Calculated properties

| Crystal | Space group | Theory | Result |
|---|---|---|---|
| Pd$_9$Pt$_2$Au | P4/mmm, #123 | r2SCAN | μ_0M_s 0.20 T; spin polarization P at the Fermi energy -32 % |
| (H$_3$O)CF$_3$SO$_3$ | P2$_1$/c, #14 | r2SCAN+rVV10 | heat of formation -1.37 eV/atom |